{"compound": "Mo2 Ni3 Ru3", "space_group": "P-6m2", "method": "DFT-r2SCAN", "E_form [eV/atom]": 0.0}
{"compound": "Ni6 Sb1 Ti1", "space_group": "P4/mmm", "method": "DFT-r2SCAN", "E_form [eV/atom]": -0.3}
{"compound": "Be1 Hg4 S2 Se4 Zn1", "space_group": "Cm", "method": "DFT-HSE06", "E_form [eV/atom]": -0.5}
{"compound": "Mg3 Pd2 Ru1 Si3", "space_group": "P-62m", "method": "PET-OMAD-S (machine-learned potential)", "E_form [eV/atom]": -0.5}
{"compound": "Ag1 Ca2 Ni4 Sn3", "space_group": "P-4m2", "method": "DFT-HSE06", "E_form [eV/atom]": -0.3}
{"compound": "SnPb2STe2", "space_group": "Imm2", "method": "BLYP", "remark": "doubtful: it includes the strain energy of another functional's geometry", "E_form [eV/atom]": -0.4}
{"compound": "Sb4 Se7 Sn1", "space_group": "P-3m1", "method": "optB88-vdW", "E_form [eV/atom]": -0.3}
{"compound": "Al2P4N3As3", "space_group": "Amm2", "method": "rVV10", "E_form [eV/atom]": 0.1}
{"compound": "Co2 Ti1 Zr1", "space_group": "P42/mmc", "method": "BEEF-vdW", "remark": "doubtful: it includes the strain energy of another functional's geometry", "E_form [eV/atom]": -0.3}
{"compound": "Sc4FeZnAlGa", "space_group": "R3m", "method": "rev-vdW-DF2", "remark": "doubtful: it includes the strain energy of another functional's geometry", "E_form [eV/atom]": -0.4}
{"compound": "Al1 Ni2 Pd1", "space_group": "P4/mmm", "method": "DFT-r2SCAN", "E_form [eV/atom]": -0.5}
{"compound": "Ag12 Al5 Zn1", "space_group": "P-62m", "method": "DFT-r2SCAN", "E_form [eV/atom]": -0.1}
{"compound": "Ta2MnPt9", "space_group": "P4/mmm", "method": "DFT-PBEsol", "E_form [eV/atom]": -0.6}
{"compound": "Hf2 Ir6 Sc3 Ta1", "space_group": "Cmmm", "method": "SevenNet-l3i5 (machine-learned potential)", "E_form [eV/atom]": -1.0}
{"compound": "Au2 La3", "space_group": "R-3c", "method": "DFT-PBEsol", "E_form [eV/atom]": -0.5}
{"compound": "As1 Ba2 Bi1 O6", "space_group": "Fm-3m", "method": "DFT-PBEsol", "E_form [eV/atom]": -2.1}
{"compound": "C1 N4 Ta3 V2", "space_group": "P3m1", "method": "DFT-r2SCAN", "E_form [eV/atom]": -1.1}
{"compound": "ZrSi6CGe6", "space_group": "R3m", "method": "DFT-PBEsol", "E_form [eV/atom]": 0.2}
{"compound": "Cd3SbCl3", "space_group": "Pm", "method": "DFT-PBEsol", "E_form [eV/atom]": -0.7}
{"compound": "In2 Rb1 Se4 Tl1", "space_group": "P-6m2", "method": "DFT-PBEsol", "E_form [eV/atom]": -0.7}
{"compound": "B3 Ga1 N1 P3", "space_group": "Pm", "method": "DFT-r2SCAN", "E_form [eV/atom]": -0.1}
{"compound": "N3 O1 Ti4", "space_group": "Cmmm", "method": "DFT-r2SCAN", "E_form [eV/atom]": -2.2}
{"compound": "As2 Co2 Y1", "space_group": "I4/mmm", "method": "DFT-PBEsol", "E_form [eV/atom]": -0.8}
{"compound": "Ag2 Hg1 Se2 Si1 Te2", "space_group": "Cm", "system": "Cm ordered phase, 50% dissimilar pairs", "method": "TM", "remark": "doubtful: it includes the strain energy of another functional's geometry", "E_form [eV/atom]": -0.1}